Calculated properties

SevenNet-0 (machine-learned potential) gives Ba4SrCdN2Bi2 (space group Cmmm) (remark: without LO-TO splitting) a highest zone-center phonon frequency of 440 cm⁻¹. Stillinger-Weber (force field) gives Cd3Hg2S3Te2 (space group I-4m2) (remark: without LO-TO splitting) a highest zone-center phonon frequency of 372 cm⁻¹. MACE-MPA-0 (machine-learned potential) predicts that Pd₉Ni₂Te (space group No. 123) (remark: without LO-TO splitting) has a highest zone-center phonon frequency of 207 cm⁻¹. PET-MAD-S 1.6 (machine-learned potential) gives Au₂AlF₅ (space group No. 71) (remark: without LO-TO splitting) a highest zone-center phonon frequency of 629 cm⁻¹. r2SCAN+D3(BJ) gives CdTeSe₂ (space group No. 12) (remark: without LO-TO splitting) a highest zone-center phonon frequency of 193 cm⁻¹. HSE06 predicts that V₂Rh₂GaAl (space group No. 187) (remark: without LO-TO splitting) has a highest zone-center phonon frequency of 348 cm⁻¹. rVV10 gives carbon diselenide (CSe₂) (space group No. 136) (remark: without LO-TO splitting) a highest zone-center phonon frequency of 1230 cm⁻¹. PBEsol gives Zn2SSe (space group P-4m2) (remark: without LO-TO splitting) a highest zone-center phonon frequency of 286 cm⁻¹.